Ni at an interstitial site (Niᵢ) in polar orthorhombic HfO₂ (space group Pca2₁) (in the energetically most favorable arrangement on its migration route) was studied in DFT (PBEsol) (remark: not checked against measurements), where its lowest principal value of the force dipole tensor at defect charge q = 0 (positive when it dilates the crystal) equals 7.2 eV, its intermediate eigenvalue of the elastic dipole tensor in charge state 0 (positive for lattice expansion) equals 11.0 eV and its elastic dipole tensor, max. principal value (q = 0, > 0 for expansion) equals 13.5 eV.

Within r2SCAN meta-GGA, the Li-Si pair (Li_Zn–Si_Ga) in InGaZnO₄ (space group P2/m) (cation-ordered supercell, global-minimum configuration found per charge state) (remark: not checked against measurements) is found to have a lowest principal value of the force dipole tensor at defect charge q = 0 (positive when it dilates the crystal) of -9.1 eV, an intermediate eigenvalue of the elastic dipole tensor in charge state 0 (positive for lattice expansion) of -5.7 eV and an elastic dipole tensor, max. principal value (q = 0, > 0 for expansion) of -2.9 eV.

Interstitial Ta in 4H-SiC (space group P63mc) (in its lowest form at each charge) was studied in DD-r²SCAN (remark: not checked against measurements), where its min eig(Pij), elastic dipole tensor, q = +3, EF − E_VBM = 0 (positive for expansion) equals 24.5 eV, its P2 (principal elastic dipole components ordered P1 ≤ P2 ≤ P3, positive = expansive), q = +3, EF = E_VBM equals 27.0 eV and its highest elastic dipole principal value for the defect with charge +3, Fermi level at the top of the valence band (expansion positive) equals 28.4 eV.

Within DD-r²SCAN, substitutional P on the O site (P_O) in alpha-Al₂O₃ (space group R-3c) (lowest-energy configuration for each charge state) (remark: not checked against measurements) is found to have a min eig(Pij), elastic dipole tensor, q = -1, EF − E_VBM = 0 (positive for expansion) of 21.3 eV, a P2 (principal elastic dipole components ordered P1 ≤ P2 ≤ P3, positive = expansive), q = -1, EF = E_VBM of 34.8 eV and a highest elastic dipole principal value for the defect with charge -1, Fermi level at the top of the valence band (expansion positive) of 44.0 eV.

Sb on Si's site in α-MoSi2 (space group I4/mmm) was studied in RPBE (remark: not checked against measurements), where its minimum principal component of the elastic dipole tensor (positive = expansive) equals 11.3 eV, its intermediate principal elastic dipole component (sign convention: positive = expansive) equals 12.8 eV and its largest principal value of the elastic dipole tensor (positive for lattice expansion) equals 12.8 eV.

The P-vacancy pair (P_Si–Va_O) in alpha-quartz SiO₂ (lowest-energy configuration for each charge state) was studied in r2SCAN meta-GGA (remark: not checked against measurements), where its min eig(Pij), elastic dipole tensor, q = +1, EF − E_VBM = 0 (positive for expansion) equals -11.6 eV, its P2 (principal elastic dipole components ordered P1 ≤ P2 ≤ P3, positive = expansive), q = +1, EF = E_VBM equals -3.1 eV and its highest elastic dipole principal value for the defect with charge +1, Fermi level at the top of the valence band (expansion positive) equals 0.3 eV.

The B-N pair (B_Si–N_Si) in c-Si (lowest-energy configuration for each charge state) was studied in HSE06 hybrid DFT, where its lowest principal value of the force dipole tensor at defect charge q = 0 (positive when it dilates the crystal) equals -24.9 eV, its intermediate eigenvalue of the elastic dipole tensor in charge state 0 (positive for lattice expansion) equals -24.9 eV and its elastic dipole tensor, max. principal value (q = 0, > 0 for expansion) equals -3.9 eV.

The C-C pair (C_O–C_O) in beta-Ga₂O₃ (lowest-energy configuration for each charge state) was studied in r2SCAN meta-GGA (remark: the supercell may bias an open shell's anisotropy; not checked against measurements), where its min eig(Pij), elastic dipole tensor, q = -1, EF − E_VBM = 0 (positive for expansion) equals 0.2 eV, its P2 (principal elastic dipole components ordered P1 ≤ P2 ≤ P3, positive = expansive), q = -1, EF = E_VBM equals 11.9 eV and its highest elastic dipole principal value for the defect with charge -1, Fermi level at the top of the valence band (expansion positive) equals 13.3 eV.

Within DD-r²SCAN, Al on Si's site next to interstitial H in beta-Si3N4 (space group P63/m) (in its lowest form at each charge) (remark: not checked against measurements) is found to have a lowest principal value of the force dipole tensor at defect charge q = 0 (positive when it dilates the crystal) of 8.1 eV, an intermediate eigenvalue of the elastic dipole tensor in charge state 0 (positive for lattice expansion) of 11.0 eV and an elastic dipole tensor, max. principal value (q = 0, > 0 for expansion) of 11.2 eV.

Within r2SCAN meta-GGA, C on N's site next to Ti on Al's site in wurtzite AlN (space group P63mc) (in its lowest form at each charge) (remark: not checked against measurements) is found to have a min eig(Pij), elastic dipole tensor, q = +1, EF − E_VBM = 0 (positive for expansion) of 7.6 eV, a P2 (principal elastic dipole components ordered P1 ≤ P2 ≤ P3, positive = expansive), q = +1, EF = E_VBM of 8.1 eV and a highest elastic dipole principal value for the defect with charge +1, Fermi level at the top of the valence band (expansion positive) of 8.1 eV.

Within RPBE, a substitutional Ta dopant (Ta_Ru) in hexagonal close-packed Ru (remark: the same calculation in PBEsol missed its lab check) is found to have a minimum principal component of the elastic dipole tensor (positive = expansive) of 7.2 eV, an intermediate principal elastic dipole component (sign convention: positive = expansive) of 7.2 eV and a largest principal value of the elastic dipole tensor (positive for lattice expansion) of 9.4 eV.

The Hf-vacancy pair (Hf_Zr–Va_Zr) in baddeleyite (ZrO₂) (in the energetically most favorable arrangement on its migration route) was studied in DFT (PBEsol) (remark: a rival form or path lies close; not checked against measurements), where its min eig(Pij), elastic dipole tensor, q = -4, EF − E_VBM = 0 (positive for expansion) equals 4.1 eV, its P2 (principal elastic dipole components ordered P1 ≤ P2 ≤ P3, positive = expansive), q = -4, EF = E_VBM equals 5.9 eV and its highest elastic dipole principal value for the defect with charge -4, Fermi level at the top of the valence band (expansion positive) equals 21.1 eV.